Q: What does r2SCAN meta-GGA give for Pt_i^× in NiO6PtSr3 (#167) (supercell of 44 atoms)?
A: The net spin moment of the cell is 8 μB and the largest spin moment on one atom is 1.645 μB.

Q: What does DFT (PBEsol) give for Fe_Ge in CaIrO3-type magnesium metagermanate (16.7% Fe substitution)?
A: The net spin moment of the cell is 2 μB and the largest spin moment on one atom is 1.590 μB.

Q: What does GAM give for V_Cd^× (site 2 of 3) in Cd3O7Zn4 (#160) (supercell of 42 atoms) (remark: doubtful)?
A: The net spin moment of the cell is 1.983 μB.

Task: estimate the r²SCAN+rVV10 result for Co_Os in Br4OsY4 (#15) (on 1 of 4 sublattice sites).
Answer: net spin moment of the cell 1 μB and largest spin moment on one atom 1.580 μB

Task: estimate the AK13 result for Al_Pt in CoO6PtSr3 (#167) (on 1 of 4 sublattice sites).
Answer: net spin moment of the cell 13 μB and largest spin moment on one atom 2.720 μB

Q: What does N12 give for a neutral Ge vacancy in SnGeSi2O8 (P2/m) (48-atom cell)?
A: The net spin moment of the cell is 3.998 μB and the largest spin moment on one atom is 0.615 μB.

Q: What does r2SCAN meta-GGA give for Br_Si (site 1 of 3) in BaSi2 (barium silicide) (#62) (on 1 of 16 sublattice sites)?
A: The net spin moment of the cell is 1 μB and the largest spin moment on one atom is 0.127 μB.

Q: What does r2SCAN meta-GGA give for V_K^× (next to 2 Cs, 4 Cu, 5 K and 4 P) in CsCu2K3P2 (#6) (supercell of 32 atoms)?
A: The net spin moment of the cell is 1 μB and the largest spin moment on one atom is 0.059 μB.

Q: What does DFT (PBEsol) give for Pt_Be in β-beryllia (6.25% Pt substitution)?
A: The net spin moment of the cell is 2 μB and the largest spin moment on one atom is 0.996 μB.

Q: What does AM05 give for Sc_W in triclinic copper(II) tungstate (on 1 of 4 sublattice sites) (remark: not the ground state; doubtful: the moment doesn't fit the electron count, so bands are partly filled on this k-mesh)?
A: The net spin moment of the cell is 1.831 μB and the largest spin moment on one atom is 0.698 μB.

Task: estimate the rVV10 result for V_Ga^× in GaInSSe (#12) (supercell of 24 atoms).
Answer: net spin moment of the cell 1 μB and largest spin moment on one atom 0.352 μB

Task: estimate the DFT (PBEsol) result for Mn substituting for Cd (site 2 of 3) in Cd3HgS4 (Pm) (1 in 12).
Answer: net spin moment of the cell 5 μB and largest spin moment on one atom 4.130 μB